Simulation summary

| Formula | Case | Functional | Remark | Result |
|---|---|---|---|---|
| dissociation of Al(acac)Cl2* into AlCl2* and acac* on Al/Ni-terminated NiAl(110) | acac: acetylacetonate | r2SCAN+rVV10//rev-vdW-DF2 | this method puts whole depositions too far uphill | ΔE_rxn (species adsorbed separately) 0.57 eV |
| the reaction NH2N* → NH2* + N* on Rh(211) | - | rev-vdW-DF2 | not checked against measurements | ΔE_rxn (species adsorbed separately) -1.66 eV |
| the reaction BH2N(C(CH3)(NCH3))(CH3)* → BHN(C(CH3)(NCH3))(CH3)* + H* on Ru(10-15) | - | r2SCAN+rVV10//rev-vdW-DF2 | not checked against measurements; a bond is so stretched that an adsorbate may be little more than its pieces | ΔE_rxn (species adsorbed separately) -0.37 eV |
| CH3N(CH2)CCHN(CH2)CH2* → CH3N(CH)CCHN(CH2)CH2* + H* step on the Ni-terminated δ-Ni2Si(100) slab (axes b < a < c) | - | rev-vdW-DF2 | not checked against measurements | ΔE_rxn (species adsorbed separately) 0.20 eV |
| amorphous Y2Si2O7 | reaction Si-O + H2O → Si-OH + H-O of one molecule with one Si-O bond, lowest found in a search over such bonds | rev-vdW-DF2 on r2SCAN+rVV10 geometries | the same calculation in r2SCAN+rVV10 missed its lab check on reaction energies; a learned potential made the glass; the search is unsure in glasses with a metal | energy change on reaction, starting from the free gas and the gas-free glass (negative when favoured) -0.84 eV |
| hydroxylated monoclinic ZrO2(-111), with 4.5 bridging OH per nm² | reaction O-H* + MoCl5 → O-MoCl4* + HCl at a full inhibitor layer of (dimethylamino)trimethylsilane (bound by SiMe3(NMe2) + H* → SiC3H9* + C2H7N; 3.0 per nm²), less one molecule per cell,, 1.33 nm² cell | rev-vdW-DF2//r2SCAN+rVV10 | not checked against measurements | ΔEr for forming the adsorbed products from the non-interacting reactants -1.65 eV; ΔE, separated reactants → separated products -1.84 eV |
| CHCHCHCHCHC_ad → CHCHCCHCHC_ad + H_ad on TiSi2(021) (C49 phase, Si termination, axes b > c > a) | - | optB88-vdW//rev-vdW-DF2 | not checked against measurements; the surface itself rearranges | ΔE_rxn (species adsorbed separately) -0.60 eV |
| WOF(ads) → WF(ads) + O(ads) on Si-terminated tetragonal WSi2(112) | - | RPBE//rev-vdW-DF2 | this method puts whole depositions too far uphill; the surface itself rearranges | ΔE_rxn (species adsorbed separately) 0.10 eV |
| N(CH3)3 loss from AlH2(N(CH3)3)* to give AlH2* + N(CH3)3* on Al3Ti(110) (Al-terminated) | - | rev-vdW-DF2 | this method puts whole depositions too far uphill | ΔE_rxn (species adsorbed separately) 0.10 eV |
| hfac* + HCOOH* → Hhfac* + HCOO* on Ir(211) | Hhfac: hexafluoroacetylacetone (enol), hfac: hexafluoroacetylacetonate | RPBE//rev-vdW-DF2 | not checked against measurements | ΔE_rxn (species adsorbed separately) -0.58 eV |
| W(110) with 0.9 Cl/nm² on the terrace | etch step *WCl4 + *Cl → WCl5(g) (the W is an adatom, and takes Cl from the terrace), 1.13 nm^2 surface supercell | rev-vdW-DF2//r2SCAN+rVV10 | not checked against measurements; the open-shell product is less sure | energy change of reaction through to fully separated products 6.49 eV |
| otherwise H-passivated Si(001)-2×1 surface with rebonded SB steps | reaction C2H4(g) → C2H4* (addition to dangling bonds; one C atom bonds to each site) at two neighbouring rebonded atoms at a step's foot (bare Si and bare Si), periodic surface cell, 4.73 nm² | RPBE//r2SCAN+rVV10 | not checked against measurements | reaction energy with the separated reactants as the zero of energy, to the product -2.08 eV |
| *Al(CH2CHCH2)I → *Al(CH2CHCH2) + *I on the Al/Rh-terminated RhAl(110) facet | - | r2SCAN+rVV10//rev-vdW-DF2 | this method puts whole depositions too far uphill | ΔE_rxn (species adsorbed separately) -0.21 eV |
| bare Cu(110) | reaction Hf(NMe2)4 → C8H23HfN4* + H* (by C-H scission; Hf(NMe2)4 = tetrakis(dimethylamido)hafnium) at a full inhibitor layer of butanethiol (bound by BuSH → C4H9S* + ½ H2; 5.6 per nm²), less one molecule per cell,, 1.08 nm² cell | optB88-vdW//r2SCAN+rVV10 | not checked against measurements; a product has no bond to the surface, and might desorb; the inhibitors move aside, over an unknown barrier | ΔEr for forming the adsorbed products from the non-interacting reactants 0.71 eV |
| reaction Ir(EtCp)(cod)* → Ir(cod)* + (EtCp)* on Si-terminated IrSi(011) (axes b < a < c) | cod: 1,5-cyclooctadiene | r2SCAN+rVV10//rev-vdW-DF2 | this method puts whole depositions too far uphill | ΔE_rxn (species adsorbed separately) -2.41 eV |
| decomposition of adsorbed CHCHC to adsorbed CHC and adsorbed CH on Al/Sc-terminated Al3Sc(111) | - | optB88-vdW//rev-vdW-DF2 | not checked against measurements | ΔE_rxn (species adsorbed separately) 0.59 eV |